DFT results

* InGaZnO₄ in a low-density amorphous state at 5.53 g/cm³, O atom (bonded to 1 In and 3 Zn at 1.93 to 2.31 Å), defect-free, quenched sample 5: r2SCAN with semicore states (remark: such values missed their lab check; a learned potential made the glass) NQCC C_Q for ¹⁷O 2.66 MHz